Crystal & System & Method & Remark & Shortest bond length Si-N [Å] & Longest bond length Si-N [Å] & Bond length Si-O (to the adsorbate) [Å] \\
\hline
β-Si3N4(10-10) (4.5 NH2/nm², 4.5 NH/nm²) & surface Si atom (bonded to 3 N, and to O of the adsorbate; 1.8 Å below the adsorbate-free surface's top heavy atom) beside reacted O3 (split into H2NO (with NH2 from the slab, with no bond to the surface) and O2 (on Si)), coverage 0.76 per nm² & r²SCAN+rVV10 & other products may be lower & 1.71 & 1.72 & 1.70 \\